- reaction Ru(CO)5* → Ru(CO)4* + CO* on Al-terminated RuAl(100) whose surface already holds 3.1 CH3CH(CH2)CH3 per nm², 1.61 nm² surface supercell: optB88-vdW//rev-vdW-DF2 (remark: the same calculation in rev-vdW-DF2 missed its lab check on clean surfaces' barriers) activation barrier relative to the adsorbed reactant 0.80 eV, apparent activation energy relative to the gas-phase reactant -1.04 eV, change in transition-state energy from the clean surface, with both energies relative to the gas 0.99 eV
- LiNbO3-type LiTaO3, point defect Ce_Li, chemical potentials referenced to the elemental phases: r2SCAN with HSE06 band edges (remark: not checked against measurements) defect formation energy E^f for a mid-gap Fermi level -3.94 eV, preferred defect charge q with the electron chemical potential at mid-gap 3 e
- reaction Sc(Me-amd)3(g) + 13/2 Si2Cl6(g) → ScSi(s) + 12 SiCl2(g) + 3 C2H2(g) + 6 HCN(g) + 15 HCl(g), Me-amd: N,N'-dimethylacetamidinate: ωB97M(2) with measured sublimation enthalpies and rev-vdW-DF2's formation energy of the solid (remark: the same calculation in ωB97M-V missed its lab check) enthalpy of reaction at 298 K 46.83 eV
- beta-Si3N4, nearest-neighbor Al_Si–B_Si pair, charge -1, spin 1/2, about Cs symmetry, nucleus: N with 1 B at 1.59 Å and 2 Si at 1.73 Å, 2.58 Å from the atom with the most spin, mean of 2 alike: DD-PBE0 on HSE06 geometries a_iso(¹⁴N) 4.93 MHz, dipolar hyperfine coupling T of ¹⁴N (A∥ = A_iso + 2T) 1.75 MHz, ¹⁴N quadrupole coupling constant e²qQ/h -2.59 MHz, local spin population from Voronoi analysis 0.028 electrons
- gaseous Pt(MeCp)Me2(NH2)⁻, doublet, rearranged, anion of: amidodimethyl(methylcyclopentadienyl)platinum: ωB97X-D3(BJ) minimum Pt-C distance 2.063 angstrom, R_Pt–N 1.942 angstrom
- gaseous VOCl2, name: dichlorooxovanadium: G0W0@ωB97X-D3(BJ)//ωB97X-D3(BJ) (remark: not checked against measurements) ionisation energy of occupied level 7, counted from the highest, degenerate levels grouped 13.9 eV, ionisation energy of occupied level 8, counted from the highest, degenerate levels grouped 14.1 eV, ionisation energy of occupied level 9, counted from the highest, degenerate levels grouped 14.2 eV, ionisation energy of occupied level 10, counted from the highest, degenerate levels grouped 14.5 eV, ionisation energy of occupied level 11, counted from the highest, degenerate levels grouped 14.6 eV, ionisation energy of occupied level 12, counted from the highest, degenerate levels grouped 25.0 eV
- amorphous ternary oxide containing indium and gallium in a mole ratio of 2 to 1, In atom (bonded to 6 O; to 5 O without the defect; 3.74 Å from the defect) at an O vacancy holding one H (charge -1; as H on metal; the missing O was bonded to 2 In and 2 Ga; nearest metals In at 1.6 Å, In at 2.0 Å, Ga at 2.2 Å, Ga at 3.0 Å and Ga at 3.3 Å): LAK on r2SCAN geometries (remark: such values missed their lab check, which had only other elements; a learned potential made the glass; it may ionize in a larger cell; metals trap two of the electrons, and in HSE06 such forms are almost never as stable as charge +1; includes a lasting rearrangement of the glass) quadrupole coupling constant C_Q of ¹¹⁵In 155 MHz
- alpha-Al2O3 (R-3c), C on Al's site next to Ga on Al's site, charge +2, spin 1/2, about C1 symmetry, nucleus: O with 4 Al at 1.88 to 2.04 Å, 2.43 Å from the atom with the most spin: r2SCAN on HSE06 geometries ¹⁷O quadrupolar coupling constant CQ -1.43 MHz, local spin population from Voronoi analysis 0.187 electrons
- V_O defect in the interface region of GeO2 on Ge(111), a-GeO2 side, 4.7 Å from interface 1, site with 2 Ge nearest neighbors: r²SCAN (remark: one site in one model; the same calculation in HSE06 missed its lab check) effective electron correlation energy, U_eff, of the defect in charge state +1 -1.37 eV
- Ge(001)-(2×1) with all other surface sites capped by H, reaction Cl* + H* → HCl(g) (recombinative desorption) at neighbouring atoms of two dimers in one row (Ge-Cl and Si-H), surface cell area 2.56 nm²: r2SCAN+rVV10 (remark: not checked against measurements) ΔE to the non-interacting products (reaction energy) 2.70 eV
- HfO2 with the monoclinic P21/c structure and dual cation substitution by Ca (6.25%) and Ta (12.5%), no applied stress, one SQS realization with cell contents Hf26Ta4Ca2O64: r2SCAN+rVV10 monoclinic angle β 99.2 degrees, cell volume normalised by the number of cation sites 34.22 Å³
- monoclinic HfO2 (P21/c), nearest-neighbor C_O–La_Hf pair, charge -2, spin 1/2, on the O site with 4 Hf at a mean 2.20 Å, about C1 symmetry, nucleus: Hf with 6 O at 2.09 to 2.26 Å and 1 C at 2.20 Å, 2.2 Å from the atom with the most spin: r2SCAN on HSE06 geometries (remark: the isotropic part lacks core polarization) isotropic hyperfine coupling constant of ¹⁷⁷Hf -27.4 MHz, dipolar ¹⁷⁷Hf hyperfine coupling constant T (A∥ = a_iso + 2T) 0.85 MHz
- clean Cu(100), C atom (bonded to O and 2 C, and to Cu of the surface; C-O 1.32 Å, C-C 1.39 to 1.52 Å, C-surface Cu 2.28 Å) of intact adsorbed hexafluoroacetylacetone (enol), θ = 0.99 nm⁻²: PBEsol ΔSCF on r2SCAN+rVV10 geometries (remark: its lab check passed, but had no case like this) binding energy of the C 1s photoemission line (zero at the Fermi level, calibrated using one measured line) 285.77 eV
- Sc_Hf defect near the interface between amorphous HfO2 and the amorphous SiO2 beneath it, a-HfO2 side, 0.0 Å from interface 2, site with 7 O nearest neighbors: HSE (remark: one site in one model; involves a charge at which the stack's own anions bond to each other; this method missed its lab check) effective electron correlation energy, U_eff, of the defect in charge state 0 -0.28 eV
- amorphous multicomponent oxide with In, Ga and Zn cations in a mole ratio of 3:1:1, In atom (bonded to 6 O at 2.06 to 2.31 Å), defect-free quenched configuration #7: HSE06 on r2SCAN geometries (remark: such values missed their lab check, which had only other elements; a learned potential made the glass) quadrupole coupling constant C_Q of ¹¹⁵In -148 MHz
- Sc in place of one Si atom in the top plane of the Ni/Si-terminated NiSi(010) surface, axes b < a < c: r2SCAN+rVV10 on rescaled rev-vdW-DF2 geometries (remark: the same calculation in rev-vdW-DF2 missed its lab check on pure metals) substitution energy of Sc for Si relative to bulk Sc and bulk Si -1.11 eV, energy change on moving the impurity to this site from an equivalent site 5.0 Å below the surface -1.46 eV